Computed values

With r2SCAN+U, we obtain for rhombohedral ZnMn3O7 (space group R-3) an effective density of valence states at 300 K of 5.8e+20 per cm³, a distance to the next valence band of its spin of 0.00 eV and a distance to the valence top of the other spin of 0.30 eV.